Computed values

Q: What does HISS give for substitutional C on an O site with added H near the amorphous Al2O3/amorphous InGaZnO4 interface (1.2 angstroms inside the InGaZnO4 (amorphous) from interface 1) (remark: one site in one model; a metastable level in HSE06; includes a wider rearrangement of the stack; the same calculation in HSE06 missed its lab check)?
A: The defect level (+4/+3) above EV of a-InGaZnO4 is 2.39 eV.